DFT results

Calculations on the surface reaction Al(CH3)2_ads → Al(CH3)_ads + CH3_ads over Rh(100) with harmonic transition-state theory on RPBE//rev-vdW-DF2 (remark: the saddle is mainly another motion than the bond's breaking) yield a log10 of the forward rate constant in s⁻¹ (200 °C) of 10.3, a log10 of the forward rate constant in s⁻¹ (300 °C) of 10.6, a log10 of the forward rate constant in s⁻¹ (400 °C) of 10.8 and a log10 of the backward rate constant in s⁻¹ (300 °C, per site at unit coverages) of 3.4. Calculations on the reaction Ni(acac)2* → Ni(acac)* + acac* on Al/Ni-terminated NiAl(110) precovered with 1.8 CH3CH(CH2)CH3 per nm² (1.64 nm² cell, acac: acetylacetonate) with harmonic transition-state theory on RPBE//rev-vdW-DF2 (remark: the barrier may be far too high, as the top wasn't joined to the reactant; no saddle, as the path falls straight to the products; may be too fast, as any rise to the separated fragments isn't counted; the reactant is unbound in this method, so this means little) yield a log10 of the forward rate constant in s⁻¹ (200 °C) of 5.0, a log10 of the forward rate constant in s⁻¹ (300 °C) of 6.3 and a log10 of the forward rate constant in s⁻¹ (400 °C) of 7.2.